| Crystal | Symmetry | Theory | Result |
|---|---|---|---|
| silver metasilicate | P2<sub>1</sub>/c | DFT-PBEsol | effective mass of electrons 0.62 m_e |
| ScCl<sub>2</sub>Br | C2/m | HSE06+D3 | Sc–neighbour distance averaged over the 6 closest atoms 2.543 Å |